First-principles data

HSE06 run on Ba3YHf2O9 (P-3m1) finished: average DOS within approximately ±0.4 eV of the Fermi level = 0.517 states/eV per atom
r2SCAN run on Co2AlSiGe2 (P-4m2) finished: average DOS within approximately ±0.4 eV of the Fermi level = 0.543 states/eV per atom, excess enthalpy over a mechanical mixture of P4/nmm CoSiGe and P4/nmm CoAlGe = -12.86 meV atom⁻¹
r2SCAN run on Sc4InBiO (P21/m), Mo substituting for Sc (site 1 of 3), 1 in 16 finished: lattice parameter along the a axis = 6.017 angstrom, b-axis lattice constant = 6.009 angstrom, c-axis length = 8.492 angstrom, mean distance between the dopant and the closest atom = 2.854 angstrom, ΔV/V (per-atom volumes) = -0.376 %
r2SCAN run on WGeAs (C2/m), (010) surface plane, thickness t = 9.8 Å finished: E_vac − EF = 4.91 eV
r2SCAN+D3(BJ) run on KCO2H (Cmcm), (100) surface plane, thickness t = 11.7 Å finished: valence band maximum below the vacuum level = 7.14 eV
LDA run on scheelite-type LiScF4, (001) surface plane, thickness t = 5.0 Å finished: valence band maximum below the vacuum level = 9.25 eV
SevenNet-l3i5 (machine-learned potential) run on TiRuAl2 (F-43m), neutral Ru-on-Al antisite (next to 4 Al and 4 Ru), 32-atom cell, from the pure elements finished: formation energy = 0.34 eV
r2SCAN+SOC run on MgZr3Pt2PdAl2 (Amm2), (010) surface plane, thickness t = 18.6 Å finished: surface energy per unit area = 2.15 J m-2
PBEsol run on Co2NiAl (I-4m2), (100) surface, 7.3 Å film finished: total magnetic moment per atom = 0.67 μ_B/atom
BLYP run on ScNbGe, thin film exposing the (001) face, approximately 7 Å thick, indexed in the ordered unit cell, with As on the outermost Sc sites finished: average DOS within approximately ±0.2 eV of the Fermi level = 0.317 states/eV per atom
r2SCAN run on ordered In0.2Al0.8P0.2Sb0.8 (I-4), (100) surface plane, thickness t = 9.6 Å finished: surface energy per unit area = 1.00 J m-2
SG4 run on ordered CoNiGe1.5Si2.5 (Cm), point defect Fe_Co (next to 4 Ge and 4 Si), 25% Fe doping finished: average DOS within approximately ±0.4 eV of the Fermi level = 0.302 states/eV per atom
PBEsol run on AgGaTe2 (R3m), S substituting for Te (next to 1 Ag and 3 Ga), 1 in 14 finished: ΔE_sub = -0.03 eV
PBEsol run on Ti2ZnGe3 (Amm2) finished: lowest zone-center optical phonon frequency (negative if imaginary) = 91.49 cm⁻¹
HSE06 run on TiIrO4 (I41md), (110) surface plane, thickness t = 4.6 Å finished: E_vac − EF = 6.92 eV
evGW@r2SCAN run on ordered GeSe0.25Te0.75 (Pm) (remark: doubtful) finished: median energy of optical excitations = 1.286 eV